* Ru(CH2CHCH2)2 + NH3 → RuH(CH2CHCH2)2(NH2) (gas phase, oxidative addition): ωB97X-D3(BJ) N-H distance (broken bond, in the product) 2.65 Å, N-H Mayer bond order (broken bond, in the product) 0.05, Ru-N distance (new bond in the product) 1.94 Å, Ru-N Mayer bond order (new bond in the product) 0.96, Ru-H distance (new bond in the product) 1.54 Å, Ru-H Mayer bond order (new bond in the product) 0.91